Calculated properties

| Compound | Space group | System | Method | Remark | Lowest optical phonon at the zone centre (negative if imaginary) [cm⁻¹] |
|---|---|---|---|---|---|
| Zn₃Cd₂BeTe₆ | P3m1, #156 | - | DFT-PBEsol | - | 21.64 |
| GaNiFeMn | F4̄3m, #216 | at 10 GPa | DFT-HSE06 | doubtful: the run may have ended in a false, metastable or unconverged electronic or spin state | -99.70 |
| In₄NP₂Sb | P3m1, #156 | - | DFT-r2SCAN | - | 31.38 |
| BiMgBaF | P4/nmm, #129 | -1% biaxial strain in the (001) plane | DFT-PBEsol | - | 60.24 |
| AsP | P3̄m1, #164 | at 6 GPa | HSE06+D3(BJ) | - | 76.16 |
| PtNi3Ge2 | P4mm | - | DFT-PBEsol | - | 76.39 |
| Cu3Au-type Pt₃Ni | - | - | DFT (LDA) | - | 125.6 |
| AgZn2InS4 | I-42m | - | DFT-PBEsol | - | 56.50 |